First-principles data

GGA-PBEsol gives a Zn_Cu center in Cu2CrGaO4 (C2/m, No. 12) (1-in-8 replacement) a total magnetization of the cell of 0.906 μ_B and a maximum spin magnetic moment on a single atom of 2.485 μ_B.

optPBE-vdW predicts that Mg substituting for Sc (site 2 of 2) in Sc2PbZrO6 (R3) (1 in 8) (remark: doubtful) has a total magnetization of the cell of 0.454 μ_B and a maximum spin magnetic moment on a single atom of 0.026 μ_B.